Compound  Space group  System  measured  Method  Remark  Result
BeZn5S4Te2  Cm  -  -  r²SCAN  -  lowest optical phonon at the zone centre (negative if imaginary) 42.75 cm⁻¹; mean electronic relative permittivity 6.226; long-wavelength refractive index (mean over directions) 2.495
In2SnI4  C2/m  -  -  PBEsol  doubtful: the cell's symmetry or starting geometry may have kept it from a lower structure  density 4.744 g/cm³
TaCo2B2  I4/mmm  -0.75% biaxial strain in the (110) plane  -  PBEsol  -  lowest optical phonon at the zone centre (negative if imaginary) 161.2 cm⁻¹
Ti4Pt  R-3m  -  -  PBEsol  -  volume 15.6 Å³ per atom
FeCo2Ga3  P4/mmm  -  -  PBEsol  -  lattice constant a 2.843 Å; lattice constant c 8.519 Å; density 9.232 g/cm³; mean distance to the nearest neighbour 2.454 Å
In3PAsSb  P3m1  -  -  LDA  -  volume 28.3 Å³ per atom
CaLiSn  I4/mmm  -  -  PET-OMAD-S (machine-learned potential)  -  volume 25.1 Å³ per atom
CsRb2LiF4  Imm2  -  -  r2SCAN+D3(BJ)  -  static dielectric constant 6.7
cotunnite HfO2  Pnma  +2.4% biaxial strain in the (001) plane, other dimensions held  unstrained HfO2 (phase not stated): smallest direct gap 5.9 eV  r²SCAN  -  calculated smallest direct gap 3.985 eV
CsK2TlCl4  P2/m  -  -  OFR2  -  calculated band gap 4.08 eV
AlBP2  Pmn21  -  -  PET-OMat-S (machine-learned potential)  -  volume 15.9 Å³ per atom
CaCuZnAl  R3m  -  -  MS2  -  formation energy -0.22 eV per atom
NaAgLiSb  P63mc  -0.5% biaxial strain in the (0001) plane  -  PBEsol  without LO-TO splitting  highest zone-center phonon 341 cm⁻¹
Au2CuAl  P4/mmm  -  -  PBEsol  -  density of states within about 0.2 eV of the Fermi level 0.270 states/eV per atom; mean Fermi velocity 10.88 10⁵ m/s; shear modulus (Hill average) 29.52 GPa; Young's modulus (Hill average) 83.36 GPa; elastic constant C11 231.3 GPa; elastic constant C12 89.19 GPa
Sc6YGaO12  R-3  -  -  SevenNet-l3i5+D3(BJ) (machine-learned potential)  -  shear modulus (Hill average) 69.24 GPa; Young's modulus (Hill average) 183.5 GPa; elastic constant C11 279.7 GPa; elastic constant C12 109.8 GPa; elastic constant C13 141.1 GPa; elastic constant C33 231.9 GPa
ZnYSn2  P4/mmm  on the lattice of MgYSn2  -  r²SCAN  -  density of states within about 0.2 eV of the Fermi level 0.419 states/eV per atom; mean Fermi velocity 7.781 10⁵ m/s; Drude plasma energy (mean over directions) 6.859 eV; Drude plasma energy (in the basal plane) 7.166 eV; Drude plasma energy (along c) 6.198 eV; resistivity times mean free path, ρλ (mean over directions) 11.28 10⁻¹⁶ Ω m²
InScAl3N5  R3m  +1.2% uniaxial strain along [0001]  -  r²SCAN  -  volume 12.3 Å³ per atom
W2RuPt  Cmmm  -  -  HISS  -  volume 14.7 Å³ per atom
Mn2FeCoHfZrSi4  P2  -  -  r²SCAN  -  mean distance from Fe to its 4 nearest neighbours 2.343 Å; mean distance from Co to its 4 nearest neighbours 2.323 Å
CaYIr4  F-43m  -  -  r2SCAN+SOC  -  volume 17.9 Å³ per atom
Hf3ZrN4  Cmmm  -  -  PBEsol  -  volume 11.5 Å³ per atom
Ta2Se  P4/nmm  +2.4% uniaxial strain along [100]  -  r²SCAN  -  density of states within about 0.2 eV of the Fermi level 0.549 states/eV per atom
Al2PAs  Pmn21  -  -  PET-OMAD-S (machine-learned potential)  -  formation energy -0.50 eV per atom
La3RuZn2  P4/mmm  -2.4% biaxial strain in the (001) plane  -  LAK  -  density of states within about 0.2 eV of the Fermi level 0.891 states/eV per atom
NiPtAg2O4  P2/m  -  -  HSE06  -  calculated smallest direct gap 2.174 eV
Rb2Zn2AsSb  P-6m2  -  -  PET-OMat-S (machine-learned potential)  -  volume 32.3 Å³ per atom
CaAl2Si2O8  P-3  -  CaAl2Si2O8 (anorthite, P-1): formation enthalpy -983.6 kcal/mol (single crystal, 298 K)  r2SCAN+rVV10  -  formation energy -3.28 eV per atom
ScZrTi2P2  I4mm  -  -  WC  -  density of states within about 0.2 eV of the Fermi level 0.744 states/eV per atom
B5PAsSb3  R3m  +1.5% biaxial strain in the (10-10) plane, other dimensions held  -  r²SCAN  -  lowest optical phonon at the zone centre (negative if imaginary) 71.79 cm⁻¹
La4Ga2Al4SnGe  Imm2  -  -  LDA  -  volume 23.5 Å³ per atom
Ca3SbCl3  Pm-3m  -  -  r²SCAN  -  mean electronic relative permittivity 4.119; long-wavelength refractive index (mean over directions) 2.030; birefringence (extraordinary less ordinary index) 0.000
KZn4P2As  P4/mmm  -  -  PBEsol+SOC  -  shear modulus (Hill average) 17.88 GPa; Young's modulus (Hill average) 46.65 GPa; elastic constant C11 111.9 GPa; elastic constant C12 12.93 GPa; elastic constant C13 17.10 GPa